PBE0-D3(BJ) on r²SCAN+rVV10 geometries run on vitreous Si2N2O, reaction Si-N + H2 → Si-H + H-N of one molecule with one Si-N bond, at the bond with the lowest transition state found (remark: barely checked against measurements; a learned potential made the glass; probably about 0.2 eV too low, to judge by coupled cluster on molecules) finished: activation energy Ea from the lowest-energy pre-reaction state at the bond = 0.54 eV
DD-PBE0 on HSE06 geometries run on wurtzite zinc oxide, nitrogen–nitrogen complex (NO–NO), charge -1, spin 1/2, about Cs symmetry, nucleus: Zn with 1 N at 1.94 Å and 3 O at 1.99 to 2.02 Å, 1.94 Å from the atom with the most spin, mean of 2 alike finished: quadrupole coupling constant of ⁶⁷Zn = -16.6 MHz, N↑ − N↓ in the atom's Voronoi cell = 0.019 electrons
PBEsol on HSE06 geometries run on diamond cubic silicon, vacancy–boron complex (VSi–BSi), charge -1, spin 1, about C3v symmetry, nucleus: Si with 4 Si at 2.36 to 2.37 Å, 3.97 Å from the atom with the most spin, mean of 3 alike (remark: the isotropic part lacks core polarization) finished: isotropic hyperfine constant a(²⁹Si) = -9.85 MHz, ²⁹Si anisotropic hyperfine parameter b (with A∥ = a + 2b) = -1.61 MHz
transition-state theory on r²SCAN+rVV10 run on clean TiN(100) surface, MoO2Cl2 adsorbed on a full inhibitor layer of pyridine (bound by pyridine → C5H4N* + ½ H2; 4.5 per nm²), less one molecule per cell,, 1.78 nm² cell (remark: not checked against measurements; the adsorbed precursor is ionized, so this holds only at about one per cell; with estimated vibrations) finished: Arrhenius activation energy of molecular desorption at 400 °C = 1.14 eV, log₁₀ of the Arrhenius prefactor for desorption of the intact molecule, in s⁻¹, at 400 °C = 16.4, lg(k_des/s⁻¹), molecular desorption, T = 250 °C = 5.4, lg(k_des/s⁻¹), molecular desorption, T = 400 °C = 7.9, lg(k_des/s⁻¹), molecular desorption, T = 550 °C = 9.4
LAK on r²SCAN geometries run on non-crystalline In–Ga–Zn oxide with [In]:[Ga]:[Zn] = 4:1:1, Zn atom (bonded to 5 O; to 4 O without the defect; 2.66 Å from the defect) at interstitial H (charge -1; as a hydroxyl; nearest metals Ga at 2.3 Å, In at 2.4 Å, In at 2.6 Å, Zn at 2.7 Å and In at 2.7 Å) (remark: such values missed their lab check; a learned potential made the glass; metals trap two of the electrons, and in HSE06 such forms are almost never as stable as charge +1) finished: ⁶⁷Zn NMR quadrupolar coupling parameter C_Q = 31.3 MHz
harmonic transition-state theory on RPBE//rev-vdW-DF2 run on the reaction AlH(Me-amd)* → AlH* + Me-amd* on Al-terminated θ-CuAl2(001), Me-amd: N,N'-dimethylacetamidinate finished: log10 of the forward rate constant in s⁻¹ at 200 °C = 11.4, log10 of the forward rate constant in s⁻¹ at 300 °C = 12.0, log10 of the forward rate constant in s⁻¹ at 400 °C = 12.3, log10(k_rev/s⁻¹) at 300 °C, per site at unit coverages = 6.9
r²SCAN+rVV10 run on fluorinated m-HfO2(-111), F areal density 18.3 × 10¹⁴ cm⁻², ligand transfer F* + GaCl3 → Cl* + GaFCl2, which hands Cl to a top Hf atom (originally bonded to 5 F and 3 O), 1.31 nm² cell (remark: other bonds change too; the starting site has a lower form; the surface is metastable, as it has a lower form) finished: length of the Cl–Hf bond formed in the reaction, in the product geometry = 2.35 Å
r²SCAN+rVV10 run on antipolar orthorhombic (Pbca) Hf0.5Zr0.5O2, clamped to the polar phase's (111) plane at +3% biaxial strain, in its own lowest orientation, one quasi-random Hf16Zr16O64 cell finished: volume per cation = 34.51 Å^3, mean biaxial stress (tension positive) = 11.4 GPa